| Crystal | Case | Theory | Remark | Bader partial charge on the reacting O atom in the transition-state structure [e] | Bader partial charge on the reacting Mo atom in the transition-state structure [e] | Bader partial charge on the reacting C atom in the transition-state structure [e] |
|---|---|---|---|---|---|---|
| amorphous SiO2 with 4.1 OH per nm² | reaction Mo(CO)6 → Mo(CO)5* + CO at a full inhibitor layer of 1,2,4-triazole (bound by triazole + OH* → C2H2N3* + H2O; 3.4 per nm²), 1.45 nm² cell | r2SCAN+rVV10 | one patch of a glass that a learned potential made; the slab has a lower form | -1.67 | 1.38 | 1.20 |